Computed values

Calculations on KEr<sub>2</sub>CuS<sub>4</sub> (space group #63) with r2SCAN yield a hole effective mass along the a axis of 0.42 mₑ, a c-axis hole effective mass of 1.4 mₑ and an effective hole mass parallel to b of 5.1 mₑ. With r2SCAN, we obtain for Y3Ru8B6 (space group Fmmm) an Y 4d PDOS at E<sub>F</sub> (states/eV/Y atom) of 0.26, a Ru 4d PDOS at E<sub>F</sub> (states/eV/Ru atom) of 1.06 and a B 2p PDOS at E<sub>F</sub> (states/eV/B atom) of 0.17. With r2SCAN, we obtain for SrAcCu<sub>2</sub>F<sub>8</sub> (space group #82) a formation energy of -3.17 eV per atom. With r2SCAN, we obtain for IrAg<sub>2</sub>Ga<sub>8</sub> (space group #12) a volume-normalised absorption cross-section of a small spherical particle in water over 400–700 nm of 10 μm²/μm³ and a volume-normalised absorption cross-section of a small spherical particle in water over 700–1350 nm of 3.2 μm²/μm³. With r2SCAN+rVV10, we obtain for Tl<sub>2</sub>CuGeCl<sub>5</sub> (space group #36) a Cu–Cl nearest-neighbor distance of 2.22 Å, a Ge–Cl nearest-neighbor distance of 2.37 Å and a Tl–Cl nearest-neighbor distance of 3.09 Å. With r2SCAN+rVV10, we obtain for α-Bi2O2(SeO3) (space group Aem2) an average QTAIM atomic volume of Bi of 18.4 Å^3, an average QTAIM atomic volume of Se of 17.6 Å^3 and an average QTAIM atomic volume of O of 14.3 Å^3. Calculations on Pd<sub>7</sub>SnAs<sub>2</sub>Te<sub>2</sub> (space group #139) with r2SCAN yield an interband ε<sub>2</sub> at 3 eV of 8.4 and an interband ε<sub>2</sub> at 5 eV of 5.2. Calculations on CuNi<sub>2</sub>Co<sub>3</sub>S<sub>8</sub> (space group #160) with r2SCAN (remark: metallic, and in good metals electrons carry most of the heat) yield a Pugh's ratio B/G of 2.21, a v<sub>l</sub> of 6.00 km/s, a transverse sound velocity of 3.19 km/s, an average sound speed v<sub>avg</sub> of 3.56 km/s, a T<sub>Debye</sub> of 432 K and a minimum lattice thermal conductivity of 1.1 W/m·K.